According to r²SCAN on HSE06 geometries, a defect pair of nitrogen substituting for oxygen and nitrogen substituting for oxygen (N(O)–N(O)) in ordered Hf0.5Zr0.5O2 (space group #7) (polar orthorhombic phase, Hf and Zr in alternating (001) planes, charge state +1, S = 1/2, at the O site with 1 Hf and 2 Zr neighbours (mean 2.11 Å) and the O site with 1 Hf and 2 Zr neighbours (mean 2.11 Å), approximate C1 symmetry) has a net spin on all the Hf atoms of 0.04 electrons, a net spin on all the N atoms of 0.83 electrons, a net spin on all the O atoms of 0.09 electrons and a net spin on all the Zr atoms of 0.04 electrons.
According to DD-PBE0 on HSE06 geometries, a defect pair of nitrogen substituting for oxygen and zirconium substituting for hafnium (N(O)–Zr(Hf)) in monoclinic HfO2 (S = 1/2 center of charge 0 and roughly C1 symmetry, on the O site coordinated by 3 Hf at 2.08 Å on average) (remark: this charge is never the stable one) has a net spin on all the Hf atoms of 0.01 electrons, a net spin on all the N atoms of 0.84 electrons, a net spin on all the O atoms of 0.16 electrons and a net spin on all the Zr atoms of -0.01 electrons.